We ran r2SCAN + Boltzmann transport with electron-phonon scattering on Zr2Zn (#139) (remark: this method missed its lab check; the lattice has imaginary phonons at 295 K in one or more functionals) and found that its phonon-limited resistivity at 295 K (along a) is 49.3 μΩ cm, its phonon-limited resistivity at 295 K (along c) is 79.1 μΩ cm, its phonon-limited resistivity at 295 K (from the conductivity's mean over directions) is 56.4 μΩ cm and its electron mean free path at 295 K, as ρλ over the phonon-limited resistivity is 2.09 nm.
We ran PBEsol + Boltzmann transport on Zr3Al (Pm-3m) (remark: the same calculation in r2SCAN missed its lab check) and found that its phonon-limited resistivity at 295 K is 31.0 μΩ cm, its phonon-limited resistivity at 373 K is 40.1 μΩ cm and its phonon-limited resistivity at 673 K is 76.1 μΩ cm.
We ran RPBE + Boltzmann transport with electron-phonon scattering on L12 Mg3In (#221) (remark: the same calculation in r2SCAN missed its lab check) and found that its phonon-limited resistivity at 295 K is 6.25 μΩ cm and its electron mean free path at 295 K, as ρλ over the phonon-limited resistivity is 14.6 nm.
We ran RPBE + Boltzmann transport on Pd5ZnP (P4/mmm) (remark: the same calculation in r2SCAN missed its lab check) and found that its phonon-limited resistivity at 295 K (along a) is 14.8 μΩ cm, its phonon-limited resistivity at 295 K (along c) is 12.4 μΩ cm and its phonon-limited resistivity at 295 K (averaged over directions) is 13.9 μΩ cm.